antifluorite CMg<sub>2</sub> (111) (t<sub>film</sub> = 9.4 Å) was studied in DFT (PBEsol), where its surface energy equals 1.0 J/m2.

Within WC, Ir<sub>2</sub>Rh<sub>3</sub> (010) in P2<sub>1</sub>/m, monoclinic (t<sub>film</sub> = 7.6 Å) (remark: doubtful: it includes the strain energy of another functional's geometry) is found to have a surface energy of 3.1 J/m2.

The (11-20) surface of NiCu3 in P-6m2 (3.7 Å film) was studied in PBEsol+SOC, where its surface energy equals 2.1 J/m2.

Within r2SCAN+SOC, the (11-20) surface of Sr3Bi2 in P-3m1 (8.4 Å film) (remark: doubtful: it includes the strain energy of another functional's geometry) is found to have a surface energy of 0.5 J/m2.

AgBaSi (100) in Immm, orthorhombic (t<sub>film</sub> = 6.7 Å) was studied in hybrid DFT (HSE06) (remark: doubtful: it includes the strain energy of another functional's geometry), where its surface energy equals 0.7 J/m2.

The (11-20) surface of HfTiN in P3m1 (15.5 Å film) was studied in r2SCAN+SOC (remark: doubtful: it includes the strain energy of another functional's geometry), where its surface energy equals 2.4 J/m2.

The (100) surface of LaPd5Ag2 in I4/mmm (8.3 Å film) was studied in DFT (r2SCAN), where its surface energy equals 1.3 J/m2.

Within DFT (r2SCAN), AgO<sub>8</sub>ScTe<sub>2</sub> (100) in Cmmm, orthorhombic (t<sub>film</sub> = 10.1 Å) is found to have a surface energy of 1.7 J/m2.

GaInLaY (110) in P4mm, tetragonal (t<sub>film</sub> = 10.4 Å) was studied in DFT-LDA (remark: doubtful: it includes the strain energy of another functional's geometry), where its surface energy equals 1.1 J/m2.

The (001) surface of YRuO4 in P21/c (7.2 Å film) was studied in DFT (r2SCAN), where its surface energy equals 1.2 J/m2.

Within r2SCAN+rVV10, AsCaMg<sub>2</sub>Sb (11-20) in P3m1, trigonal (t<sub>film</sub> = 9.0 Å) (remark: doubtful: it includes the strain energy of another functional's geometry) is found to have a surface energy of 0.9 J/m2.

The (11-20) surface of Hf4AuSnN2 in P-6m2 (4.8 Å film) was studied in r2SCAN+SOC (remark: doubtful: it includes the strain energy of another functional's geometry), where its surface energy equals 1.8 J/m2.

NbRuTaW (110) in F-43m, cubic (t<sub>film</sub> = 6.7 Å) was studied in hybrid DFT (HSE06) (remark: doubtful: it includes the strain energy of another functional's geometry), where its surface energy equals 3.3 J/m2.

Within r2SCAN+SOC, the (110) surface of SrSn4 in Cmcm (9.1 Å film) (remark: doubtful: it includes the strain energy of another functional's geometry) is found to have a surface energy of 0.5 J/m2.

Cu<sub>2</sub>Pt<sub>2</sub>Y (100) in I4/mmm, tetragonal (t<sub>film</sub> = 7.5 Å) was studied in hybrid DFT (HSE06) (remark: doubtful: it includes the strain energy of another functional's geometry), where its surface energy equals 1.5 J/m2.

Within DFT (PBEsol), BeS<sub>2</sub>Zn (100) in Pna2<sub>1</sub>, orthorhombic (t<sub>film</sub> = 6.2 Å) is found to have a surface energy of 0.5 J/m2.

Co<sub>4</sub>Cr (110) in I4/m, tetragonal (t<sub>film</sub> = 3.9 Å) was studied in DFT (PBEsol) (remark: doubtful), where its surface energy equals 3.3 J/m2.

Within DFT-LDA, Ni<sub>2</sub>PtW (100) in I-4m2, tetragonal (t<sub>film</sub> = 7.3 Å) (remark: doubtful: it includes the strain energy of another functional's geometry) is found to have a surface energy of 3.1 J/m2.

Within HSE12s, MoW<sub>3</sub> (100) in I4/mmm, tetragonal (t<sub>film</sub> = 11.1 Å) (remark: doubtful: it includes the strain energy of another functional's geometry) is found to have a surface energy of 3.8 J/m2.

BaCl<sub>4</sub>Pb (101) in P4/mmm, tetragonal (t<sub>film</sub> = 4.1 Å) was studied in rSCAN (remark: doubtful: it includes the strain energy of another functional's geometry), where its surface energy equals 0.2 J/m2.

The (11-20) surface of Pb2Cd2SnSe5 in R-3m (8.4 Å film) was studied in SCAN (remark: doubtful: it includes the strain energy of another functional's geometry), where its surface energy equals 0.3 J/m2.

Within mBEEF, AgCaS<sub>3</sub>Y (100) in P2<sub>1</sub>/m, monoclinic (t<sub>film</sub> = 21.9 Å) (remark: doubtful: it includes the strain energy of another functional's geometry) is found to have a surface energy of 0.8 J/m2.

Al<sub>2</sub>Ca<sub>3</sub>O<sub>6</sub> (101) in I4/mmm, tetragonal (t<sub>film</sub> = 3.6 Å) was studied in WC (remark: doubtful: it includes the strain energy of another functional's geometry), where its surface energy equals 1.1 J/m2.

Within hybrid DFT (HSE06), CuHfIrSc (110) in F-43m, cubic (t<sub>film</sub> = 4.5 Å) (remark: doubtful: it includes the strain energy of another functional's geometry) is found to have a surface energy of 1.6 J/m2.